Calculated properties

r²SCAN-D4//ωB97X-D3(BJ) run on gas-phase ion-pair formation e⁻ + PtCpMe3 → PtCpMe2⁺ + CH3⁻ + e⁻ (remark: not checked against measurements) finished: thermochemical threshold energy at 0 K = 9.08 eV
r²SCAN-D4//ωB97X-D3(BJ) run on gas-phase dissociative ionization e⁻ + SiBr(NMe2)2 → SiBr(NMe2) + NMe2⁺ (rearranged) + 2 e⁻ (remark: not checked against measurements) finished: thermochemical threshold energy at 0 K = 7.97 eV
B2GP-PLYP-D3(BJ)//ωB97X-D3(BJ) run on gas-phase dissociative ionization e⁻ + MoCl2(NCMe)2 → MoCl(NCMe)2⁺ (rearranged) + Cl + 2 e⁻, NCMe: acetonitrile (remark: not checked against measurements) finished: thermochemical threshold energy at 0 K = 9.66 eV
CCSD(T)//ωB97X-D3(BJ) run on gas-phase dissociative ionization e⁻ + InCl3(NCMe) → InCl3 + MeCN⁺ + 2 e⁻, NCMe: acetonitrile (remark: not checked against measurements) finished: thermochemical threshold energy at 0 K = 13.09 eV
r²SCAN-D4//ωB97X-D3(BJ) run on gas-phase ion-pair formation e⁻ + HfF3(NMe2) → HfF3⁻ + NMe2⁺ (rearranged) + e⁻ (remark: not checked against measurements) finished: thermochemical threshold energy at 0 K = 8.88 eV
PBE0-D3(BJ)//ωB97X-D3(BJ) run on gas-phase dissociative electron attachment e⁻ + WOF4(NHMe2) → WF4(NHMe2)⁻ (as loosely held pieces) + O (remark: not checked against measurements) finished: thermochemical threshold energy at 0 K = 5.97 eV
PBE0-D3(BJ)//ωB97X-D3(BJ) run on the gas-phase dissociative electron attachment e⁻ + Mn(OH)(hfac) → Mn(OH) + hfac⁻, hfac: hexafluoroacetylacetonato (remark: not checked against measurements) finished: thermochemical threshold energy at 0 K = 0.62 eV
r²SCAN-D4//ωB97X-D3(BJ) run on gas-phase dissociative electron attachment e⁻ + WF6(thf) → WF5(thf)⁻ + F, thf: tetrahydrofuran (remark: not checked against measurements) finished: thermochemical threshold energy at 0 K = 2.95 eV
ωB97M-V//ωB97X-D3(BJ) run on the gas-phase dissociative electron attachment e⁻ + V(NtBu)I3 → VI3 + NtBu⁻ (remark: not checked against measurements; the double hybrid and the other functionals disagree) finished: thermochemical threshold energy at 0 K = 3.35 eV
ωB97M-V//ωB97X-D3(BJ) run on gas-phase dissociative electron attachment e⁻ + Ni(OH)(iPr-amd) → Ni(iPr-amd) + OH⁻, iPr-amd: N,N'-diisopropylacetamidinato (remark: not checked against measurements) finished: thermochemical threshold energy at 0 K = 2.17 eV
r²SCAN-D4//ωB97X-D3(BJ) run on gas-phase ion-pair formation e⁻ + NiH(dmamp) → Ni(dmamp)⁺ + H⁻ + e⁻, dmamp: 1-dimethylamino-2-methyl-2-propoxo (remark: not checked against measurements) finished: thermochemical threshold energy at 0 K = 8.41 eV
CCSD(T)//ωB97X-D3(BJ) run on the gas-phase ion-pair formation e⁻ + TiF4(OH2) → TiF4⁻ + H2O⁺ + e⁻ (remark: not checked against measurements; some of this molecule's thresholds have a large triples correction) finished: thermochemical threshold energy at 0 K = 11.41 eV
r²SCAN-D4//ωB97X-D3(BJ) run on gas-phase ion-pair formation e⁻ + W(NtBu)2(NMe2)2 → W(NtBu)2(NMe2)⁻ + NMe2⁺ (rearranged) + e⁻ (remark: not checked against measurements) finished: thermochemical threshold energy at 0 K = 8.44 eV
B2GP-PLYP-D3(BJ)//ωB97X-D3(BJ) run on the gas-phase dissociative ionization e⁻ + TeMe(NEt2) → TeMe + NEt2⁺ (rearranged) + 2 e⁻ (remark: not checked against measurements) finished: thermochemical threshold energy at 0 K = 6.76 eV
r²SCAN-D4//ωB97X-D3(BJ) run on gas-phase dissociative electron attachment e⁻ + Sc(iPr)Cl₂ → ScCl₂ + iPr⁻ (remark: not checked against measurements) finished: thermochemical threshold energy at 0 K = 3.04 eV
r²SCAN-D4//ωB97X-D3(BJ) run on gas-phase dissociative ionization e⁻ + YCp2(SiH3) → YCp2 + SiH3⁺ + 2 e⁻ (remark: not checked against measurements) finished: thermochemical threshold energy at 0 K = 10.98 eV